Within r2SCAN meta-GGA, Bi2Nb9O7 [I4mm] (remark: the magnetic order is undecided) is found to have a total magnetic moment per atom of 0.0 μB/atom.